First-principles data

formula & symmetry & case & theory & remark & result & measured \\
\hline
PbFe$_{2}$S$_{3}$ & Cmcm, #63 & - & PBEsol & - & density of states within about 0.4 eV of the Fermi level 0.765 states/eV per atom; spin polarisation near the Fermi level 0.38 %; largest spin moment on one atom 0.791 μB & - \\
SnSiO$_{4}$ & Cmmm, #65 & (010) surface, 13.0 Å film & LDA & doubtful: it includes the strain energy of another functional's geometry & surface energy 1.5 J/m² & - \\
MnP-type PtSi & - & (100) surface, 11.3 Å film & PBE & - & work function 4.9 eV & PtSi (Pnma): work function 4.97 eV \\
Hf2Mn & Fd-3m & Co substituting for Mn, 1 in 8 & PBEsol & - & lattice constant a 11.86 Å; mean distance from the doped site to its 12 nearest neighbours 2.829 Å; change in volume per atom 0.086 % & - \\
SiGe & C2/c, #15 & (001) surface, 9.6 Å film, hydrogen-capped & PET-OMAD-S (machine-learned potential) & - & surface energy relative to the bulk and H2 molecules 0.250 J/m² & - \\
B4 MgSe & - & (11$\bar{2}$0) surface, 8.4 Å film & r²SCAN & - & mean distance to the nearest neighbour 2.511 Å; distance between the film's outermost nuclei 6.621 Å; shortest distance between two atoms 2.485 Å & - \\
K$_{4}$HfCS$_{6}$ & Imm2, #44 & (010) surface, 17.0 Å film & r²SCAN & - & calculated band gap 1.9 eV & - \\
WVS4 & P-6m2 & Br substituting for S (next to 3 V), 25% Br & PBE+D3(BJ) & - & lattice constant a 3.176 Å; lattice constant c 12.25 Å; mean distance from the doped site to its 3 nearest neighbours 2.507 Å; change in volume per atom 5.344 % & - \\
IrPtSi$_{2}$ & Pmc2$_{1}$, #26 & (010) surface, 18.1 Å film & PBEsol & - & work function 4.8 eV & - \\
TiTa$_{2}$VO$_{8}$ & P2/m, #10 & - & r²SCAN & - & net moment 0.2 μB per atom & - \\
HfZrN$_{2}$ & P$\bar{6}$m2, #187 & - & r²SCAN & - & volume 12 Å³ per atom & - \\
MoVS$_{4}$ & P$\bar{6}$m2, #187 & - & r2SCAN+D3(BJ) & - & density of states within about 0.4 eV of the Fermi level 0.147 states/eV per atom; spin polarisation near the Fermi level -34.89 %; largest spin moment on one atom 0.887 μB & - \\
Cs2H2SeSO8 & Pc & - & PBE & doubtful: it includes the strain energy of another functional's geometry & energy of mixing from CsHSO4 and CsHSeO4 in the P21/c structure 0.723 meV/atom & - \\
Zr$_{2}$SnMoTe$_{8}$ & P2/m, #10 & - & HSE03 & not the ground state & largest spin moment on one atom 1.552 μB & - \\
Al2Cu & P-3m1 & Ag substituting for Cu, under +2% of biaxial strain in the (0001) plane ({111} on the underlying cubic axes), 1 in 9 & PET-OMAD-S (machine-learned potential) & - & substitution energy 0.2 eV & - \\
CdZn$_{3}$O$_{4}$ & P3m1, #156 & Al$_{\mathrm{Zn}}$ center (site 2 of 3), 16.7% Al & LDA & - & calculated gap between filled and empty levels 0.000 eV & - \\